Simulation summary

| Compound | Symmetry | System | Functional | Electrode potential for H adsorption calculated with r²SCAN [V] | Hydrogen electrosorption valency γ (r²SCAN meta-GGA) | r²SCAN electrosorption potential of OH [V] | Electrosorption valency γ(OH) computed with the r2SCAN functional |
|---|---|---|---|---|---|---|---|
| Fe4CoAl2 | R-3m, No. 166 | pH: 0 | r²SCAN | 0.64 | 1 | -0.86 | -1.3 |